DFT results

Hf4C2AsSe(11-20) surface (P-6m2, hexagonal), 6.8 Å film | DFT-r2SCAN | density of states within about 0.2 eV of the Fermi level 0.413 states/eV per atom
Ni4CoFe2(11-20) surface (R3m, rhombohedral), 3.7 Å film | PET-OMat-S (machine-learned potential) | surface energy 2.4 J/m²
Pt2SnNbS8 (C2/m, monoclinic), neutral Sn-on-Pt antisite, 24-atom cell, from the pure elements | DFT-HSE06 (remark: doubtful: it includes the strain energy of another functional's geometry) | formation energy 0.0 eV
IrTi3(110) surface (Fm-3m, cubic), 4.4 Å film | rev-vdW-DF2 | work function 4.2 eV
SrSeO4(001) surface (Cmcm, orthorhombic), 11.3 Å film | DFT-PBEsol | surface energy 0.3 J/m²
Li3Au4 (Immm, orthorhombic) | DFT-r2SCAN | volume 16 Å³ per atom
Ru2SrO6 (P-31m, trigonal), Cs at the Sr position, 12.5% Cs | AM05 | theoretical gap between filled and empty levels 0.000 eV
VSe2, neutral vanadium-on-Se antisite in a sheet, 36-atom cell | DFT-r2SCAN (remark: doubtful) | net spin moment of the cell 10.99 μB | largest spin moment on one atom 1.935 μB
Mg2AlSbO6 (R3, rhombohedral) | DFT-PBEsol | bulk modulus 186 GPa
ZrHfN (P3m1, trigonal) | PET-OMat-S (machine-learned potential) | elastic constant C44 53.30 GPa | Poisson's ratio (Hill average) 0.286 | longitudinal speed of sound in a polycrystal 5.084 km/s | transverse speed of sound in a polycrystal 2.785 km/s | elastic Debye temperature 367.0 K
NiCu3 (I4/mmm), (100) surface, 7.1 Å film | HISS | theoretical band gap 0.0 eV [experiment: bulk Cu0.75Ni0.25 (alloy, Fm-3m): band gap = 0 eV (metallic, no gap)]
Al2Ga2YLa (P-3m1, trigonal) | OFR2 (remark: doubtful: it includes the strain energy of another functional's geometry) | formation energy -0.6 eV per atom